Simulation summary

NaNb3O8 (Pmmn), Zr substituting for Nb (4-fold site), 1 in 12 / r2SCAN+D3(BJ) / total spin moment ms of the cell 1 μB / largest atomic spin magnetic moment 0.394 μB
half-Heusler ZrIrAs (F-43m), Fe substituting for Ir, 1 in 8 / SCAN+rVV10 / total spin moment ms of the cell 0.999 μB / largest atomic spin magnetic moment 1.167 μB